Calculated properties

Within optB88-vdW//rev-vdW-DF2, the bond scission of adsorbed BBr₃ that gives BBr₂* and Br* on molybdenum (110) (remark: the same calculation in rev-vdW-DF2 missed its lab check; the saddle is mainly another motion than the bond's breaking; a reactant or product has no intact minimum) is found to have a forward barrier E_a,fwd, referenced to the adsorbed reactant of 0.05 eV and an apparent activation energy relative to the gas-phase reactant of -0.84 eV.
the reaction HMe-amd* → Me-amd* + H* on Si-terminated CoSi2(111) (HMe-amd: N,N'-dimethylacetamidine, Me-amd: N,N'-dimethylacetamidinate) was studied in RPBE//rev-vdW-DF2, where its forward barrier E_a,fwd, referenced to the adsorbed reactant equals 1.21 eV and its apparent activation energy relative to the gas-phase reactant equals 0.67 eV.
SiF₃CH₃* → CH₃* + SiF₃* on Si-terminated TaSi₂(101̄2) was studied in rev-vdW-DF2 (remark: this method missed its lab check), where its forward barrier E_a,fwd, referenced to the adsorbed reactant equals 1.64 eV and its apparent activation energy relative to the gas-phase reactant equals 1.33 eV.
Within optB88-vdW//rev-vdW-DF2, the bond scission of adsorbed SiHF that gives SiF* and H* on iridium (111) (remark: the same calculation in rev-vdW-DF2 missed its lab check; the saddle is mainly another motion than the bond's breaking) is found to have a forward barrier E_a,fwd, referenced to the adsorbed reactant of 0.08 eV.
CH₂C(CH)O(ads) → CH₂CO(ads) + CH(ads) on Ni(111) was studied in r2SCAN+rVV10//rev-vdW-DF2 (remark: the same calculation in rev-vdW-DF2 missed its lab check), where its forward barrier E_a,fwd, referenced to the adsorbed reactant equals 0.60 eV.
Within optB88-vdW//rev-vdW-DF2, SiH₂I₂* dissociation into SiHI₂* and H* on the Si-terminated C49-TiSi₂(021) surface (a < c < b) (remark: the same calculation in rev-vdW-DF2 missed its lab check; it probably has a faster way to split; the saddle is mainly another motion than the bond's breaking; further bonds break past the saddle) is found to have a forward barrier E_a,fwd, referenced to the adsorbed reactant of 0.25 eV and an apparent activation energy relative to the gas-phase reactant of -0.34 eV.
Within r2SCAN+rVV10//rev-vdW-DF2, the reaction Al(CH3CH(CH2)CH3)I2* → AlI2* + CH3CH(CH2)CH3* on Al-terminated θ-CuAl2(001) (remark: the same calculation in rev-vdW-DF2 missed its lab check) is found to have a forward barrier E_a,fwd, referenced to the adsorbed reactant of 0.71 eV and an apparent activation energy relative to the gas-phase reactant of -1.36 eV.
C₂H₄* → CH₂CH* + H* on Al/Co-terminated CoAl(110) was studied in r2SCAN+rVV10//rev-vdW-DF2 (remark: the same calculation in rev-vdW-DF2 missed its lab check; the slab's lower magnetic state isn't used), where its forward barrier E_a,fwd, referenced to the adsorbed reactant equals 0.30 eV and its apparent activation energy relative to the gas-phase reactant equals -1.39 eV.
the bond scission of adsorbed HN(CH₃)₂ that gives N(CH₃)₂* and H* on rhodium (111) was studied in RPBE//rev-vdW-DF2, where its forward barrier E_a,fwd, referenced to the adsorbed reactant equals 1.30 eV and its apparent activation energy relative to the gas-phase reactant equals 0.88 eV.
the reaction SiBr2N(CH3)2* → SiBrN(CH3)2* + Br* on Si-terminated NbSi2(10-12) was studied in rev-vdW-DF2 (remark: this method missed its lab check), where its forward barrier E_a,fwd, referenced to the adsorbed reactant equals 0.30 eV.
Within rev-vdW-DF2, the reaction Ru(chd)(CO)3* → Ru(cyclo[CH2CHCHCHCHCH])(CO)3* + H* on Ru(0001) precovered with 7.5 H per nm² (1.59 nm² cell, chd: 1,3-cyclohexadiene) (remark: this method missed its lab check on clean surfaces' barriers) is found to have a forward barrier E_a,fwd, referenced to the adsorbed reactant of 0.63 eV, an apparent activation energy relative to the gas-phase reactant of -2.89 eV and an E_TS(covered) − E_TS(clean), both relative to the gas phase of 0.30 eV.
Al(CH₃)ClF* → Al(CH₃)Cl* + F* on the Al-terminated Al₃Ti(110) surface was studied in r2SCAN+rVV10//rev-vdW-DF2 (remark: the same calculation in rev-vdW-DF2 missed its lab check), where its forward barrier E_a,fwd, referenced to the adsorbed reactant equals 0.66 eV and its apparent activation energy relative to the gas-phase reactant equals -1.33 eV.
Within RPBE//rev-vdW-DF2, the reaction SiClI* → SiCl* + I* on Ni/Si-terminated NiSi(111) (remark: the surface itself rearranges; a bond is so stretched that an adsorbate may be little more than its pieces; the saddle has no imaginary mode on a rigid slab; the barrier may be too low, as DFT didn't follow the whole path) is found to have a forward barrier E_a,fwd, referenced to the adsorbed reactant of 0.03 eV.
Within rev-vdW-DF2, the reaction Co(CH3NC(CH3)NCH2)(Me-amd)* → Co(Me-amd)* + CH3NC(CH3)NCH2* on Co(0001) (Me-amd: N,N'-dimethylacetamidinate) (remark: this method missed its lab check) is found to have a forward barrier E_a,fwd, referenced to the adsorbed reactant of 0.94 eV.
Within rev-vdW-DF2, SiClN(CH₃)₂* → SiN(CH₃)₂* + Cl* on the Si-terminated NiSi₂(111) surface (remark: this method missed its lab check) is found to have a forward barrier E_a,fwd, referenced to the adsorbed reactant of 0.55 eV.
Within RPBE//rev-vdW-DF2, CH₃CH(CH₃)NCCHN* → CH₃C(CH₃)NCCHN* + H* on Co/Si-terminated CoSi(100) is found to have a forward barrier E_a,fwd, referenced to the adsorbed reactant of 1.20 eV.
Within rev-vdW-DF2, the reaction Ta(Cp)* → Ta* + (Cp)* on Al-terminated Al3Ta(110) (remark: this method missed its lab check) is found to have a forward barrier E_a,fwd, referenced to the adsorbed reactant of 2.62 eV.
Within RPBE//rev-vdW-DF2, the reaction AlH(Me-amd)* → Al(Me-amd)* + H* on Al/Ir-terminated IrAl(110) (Me-amd: N,N'-dimethylacetamidinate) (remark: a bond is so stretched that an adsorbate may be little more than its pieces) is found to have a forward barrier E_a,fwd, referenced to the adsorbed reactant of 0.20 eV.
Within optB88-vdW//rev-vdW-DF2, the reaction TiCpCl2* → TiCl2* + (Cp)* on N/Ti-terminated TiN(100) (remark: the same calculation in rev-vdW-DF2 missed its lab check; DFT didn't follow the whole path) is found to have a forward barrier E_a,fwd, referenced to the adsorbed reactant of 1.14 eV.
the reaction Al(iPr-amd)* → Al* + iPr-amd* on Cu(111) (iPr-amd: N,N'-diisopropylacetamidinate) was studied in r2SCAN+rVV10//rev-vdW-DF2 (remark: the same calculation in rev-vdW-DF2 missed its lab check), where its forward barrier E_a,fwd, referenced to the adsorbed reactant equals 1.93 eV.
Within r2SCAN+rVV10//rev-vdW-DF2, the dissociation of adsorbed MoH into adsorbed Mo and H on Si-terminated tetragonal MoSi₂(112) (remark: the same calculation in rev-vdW-DF2 missed its lab check; the barrier may be too low, as DFT didn't follow the whole path) is found to have a forward barrier E_a,fwd, referenced to the adsorbed reactant of 0.81 eV.
Within r2SCAN+rVV10//rev-vdW-DF2, the bond scission of adsorbed CH₃CO that gives CH₃C* and O* on tungsten (110) (remark: the same calculation in rev-vdW-DF2 missed its lab check) is found to have a forward barrier E_a,fwd, referenced to the adsorbed reactant of 0.16 eV.
Within optB88-vdW//rev-vdW-DF2, the reaction AlH(N(CH3)2)2* → AlH(N(CH3)2)* + N(CH3)2* on Al/Rh-terminated RhAl(110) (remark: the same calculation in rev-vdW-DF2 missed its lab check) is found to have a forward barrier E_a,fwd, referenced to the adsorbed reactant of 0.96 eV and an apparent activation energy relative to the gas-phase reactant of -2.39 eV.
the reaction Ni(CH3CH(CH3)NCHCHNC(CH3)CH3)(iPr-dad)* → Ni(iPr-dad)* + CH3CH(CH3)NCHCHNC(CH3)CH3* on Al/Ni-terminated NiAl(110) (iPr-dad: 1,4-diisopropyl-1,4-diazabutadiene) was studied in RPBE//rev-vdW-DF2 (remark: the barrier may be far too high, as the path may not begin at the reactant's lowest pose), where its forward barrier E_a,fwd, referenced to the adsorbed reactant equals 0.95 eV.
the surface reaction Ta(CH₃O)₂* → Ta(CH₃O)* + CH₃O* on the N termination of ε-phase TaN(101̄1) was studied in RPBE//rev-vdW-DF2, where its forward barrier E_a,fwd, referenced to the adsorbed reactant equals 0.81 eV.
the fragmentation of surface-bound Mo(OH)Cl₂ into surface-bound MoCl₂ and OH on the (001) face of beta-Mo₂N terminated by molybdenum and nitrogen was studied in r2SCAN+rVV10//rev-vdW-DF2 (remark: the same calculation in rev-vdW-DF2 missed its lab check), where its forward barrier E_a,fwd, referenced to the adsorbed reactant equals 0.64 eV.
RuCl(CO)* → Ru(CO)* + Cl* on the Al-terminated RuAl(100) surface was studied in r2SCAN+rVV10//rev-vdW-DF2 (remark: the same calculation in rev-vdW-DF2 missed its lab check), where its forward barrier E_a,fwd, referenced to the adsorbed reactant equals 0.51 eV.
Within optB88-vdW//rev-vdW-DF2, the reaction SiHN(CH3)2* → N(CH3)2* + SiH* on Si-terminated TiSi(210) (axes b < c < a) (remark: the same calculation in rev-vdW-DF2 missed its lab check) is found to have a forward barrier E_a,fwd, referenced to the adsorbed reactant of 0.98 eV.